Simulation summary

Within BEEF-vdW, an Al atom occupying a Ge lattice site in Hf₂PdGe₂ (P4/mbm) (1-in-12 replacement) is found to have an electronic density of states near the Fermi level (within about 0.4 eV) of 0.413 states/eV per atom.
A Br atom occupying a Cl lattice site in Rb₂AgCrCl₆ (R3̄) (1-in-18 replacement) was studied in r²SCANh, where its calculated largest spacing between adjacent energy levels near the Fermi level equals 2.451 eV, its calculated highest occupied to lowest unoccupied eigenvalue gap equals 2.451 eV, its total spin moment ms of the cell equals 9 Bohr magnetons and its largest local spin magnetic moment μ_spin equals 2.884 Bohr magnetons.
Within DFT-PBEsol, the double perovskite MgLa₂ZrO₆ (010) surface (11.5 Å thick layer) is found to have an electron affinity (EA) of 2.1 eV.
YSc2In3N6 (Pmm2) was studied in DFT (r2SCAN), where its length of lattice vector a equals 3.294 Å, its length of lattice vector b equals 4.687 Å and its lattice parameter c equals 9.775 Å.
Within DFT (r2SCAN), the AlTiSiN (101̄0) surface (P6₃mc) (12.3 Å thick layer) is found to have a film thickness measured between the outermost atomic centers of 12.92 Å.
A neutral V-on-Cr antisite (next to 2 Cr and 6 V) in V3Cr5 (Im-3m) (32-atom cell) was studied in rVV10, where its electronic density of states near the Fermi level (within about 0.4 eV) equals 0.838 states/eV per atom.
Within DFT (r2SCAN), SrFeGa4 (Pmma) is found to have an electronic density of states near the Fermi level (within about 0.4 eV) of 0.401 states/eV per atom, a spin polarisation near the Fermi level of -34.67 % and a largest local spin magnetic moment μ_spin of 1.920 Bohr magnetons.
the CaPdAs₂ (001) surface (Cmcm) (6.9 Å thick layer) was studied in MS-B86bl, where its work function Φ equals 4.0 eV.
Within MS2, a neutral native Ca interstitial in Ca₄Mg₃ (R3̄) (28 atoms/cell) is found to have an electronic density of states near the Fermi level (within about 0.4 eV) of 0.813 states/eV per atom.
Within TM, V3Cr3W2 (C2) (remark: doubtful: it includes the strain energy of another functional's geometry) is found to have a mixing energy relative to V₃W and Cr₃W in the Immm structure of -58.69 meV per atom.
zinc-blende GaSb (F-43m) was studied in DFT-PBEsol, where its V/N equals 29 Å³/atom.
the Sc₂AgGa₂ (100) surface (P4/mbm) (10.1 Å thick layer) was studied in DFT-PBEsol, where its electronic density of states near the Fermi level (within about 0.2 eV) equals 0.921 states/eV per atom.
Fe5Co3 (P4/mmm) was studied in DFT-PBEsol, where its length of lattice vector a equals 5.611 Å and its lattice parameter c equals 2.800 Å.
A neutral Pt monovacancy in Co₂PtTe₄ (Fd3̄m) (28-atom supercell, referenced to the pure elements) was studied in r²SCAN+rVV10, where its energy of formation equals 0.6 eV.
Within DFT (r2SCAN), the AcAt₃ (0001) surface (P6₃/m) (7.4 Å thick layer) is found to have an electron affinity (EA) of 3.3 eV.
Within DFT (r2SCAN), CuGa₂S₃I (P1) is found to have an electron effective mass m* of 0.23 m0.
the Nb₇Ru (100) surface (I4/mmm) (4.6 Å thick layer) was studied in DFT (r2SCAN), where its calculated energy gap equals 0.0 eV.
Sb substituting for Mg in Mg2TeO5 (C2/c) (1 in 12) was studied in SCAN, where its total spin moment ms of the cell equals 1 Bohr magnetons and its largest local spin magnetic moment μ_spin equals 0.223 Bohr magnetons.
BaRuP (P4/nmm) was studied in hybrid DFT (HSE06), where its electronic density of states near the Fermi level (within about 0.4 eV) equals 0.440 states/eV per atom.
Within DFT-PBEsol, Ti4TaRu3Cu2 (R3m) (remark: without LO-TO splitting) is found to have a maximum zone-center phonon frequency (no LO-TO splitting) of 264 cm⁻¹.
Within DFT (r2SCAN), YNbN2O (Pmc21) is found to have an electron effective mass m* of 1.08 m0.
A Ni atom occupying a Rh lattice site in IrRh₂Co₄ (C2/m) (1-in-10 replacement) was studied in hybrid DFT (HSE06) (remark: doubtful: it includes the strain energy of another functional's geometry), where its energy of substitution equals 0.0 eV.
Within AM05, Si3C2 (Imm2) is found to have an electronic density of states near the Fermi level (within about 0.4 eV) of 0.089 states/eV per atom.
Ta substituting for Ti (12-fold site) in Ti6Ga2C (P4/mmm) (1 in 24) was studied in DFT-PBEsol, where its electronic density of states near the Fermi level (within about 0.4 eV) equals 0.989 states/eV per atom.